Calculated properties

At the HSE06 on r²SCAN geometries level, an In atom (bonded to 6 O; 3.84 Å from the defect) at interstitial H (charge +1; as a hydroxyl; nearest metals Zn at 2.3 Å, In at 2.6 Å, In at 2.7 Å, In at 2.7 Å and In at 2.8 Å) in a-In-Zn-O (cation ratio In:Zn = 2:1) (remark: such values missed their lab check, which had only other elements; a learned potential made the glass; the structure isn't a minimum in HSE06) shows a ¹¹⁵In nuclear quadrupole coupling constant (C_Q) of -184 MHz.

At the HSE06 on r²SCAN geometries level, a Zn atom (bonded to 4 O at 1.91 to 2.07 Å) in a-In-Zn-O (cation ratio In:Zn = 1:2) (defect-free, quenched sample 4) (remark: such values missed their lab check; a learned potential made the glass) shows a ⁶⁷Zn quadrupolar coupling constant C_Q of -20.5 MHz.